Calculated properties

At the r2SCAN+rVV10 level, PtCoFe$_2$La$_2$B$_4$ (C222, orthorhombic) shows an excess enthalpy over a mechanical mixture of I$\bar{4}$m2 LaFeCoB$_2$ and I$\bar{4}$m2 LaFePtB$_2$ of -8.916 meV atom⁻¹.